spinel MgRh2O4 (space group Fd-3m), Au substituting for Mg, 1 in 8 | r2SCAN | substitution energy E_sub: 6.64 eV
YScAl2N4 (space group R-3m), C substituting for N (next to 3 Al and 3 Y), 1 in 16 | MACE-MPA-0+D3(BJ) (machine-learned potential) | substitution energy E_sub: 3.56 eV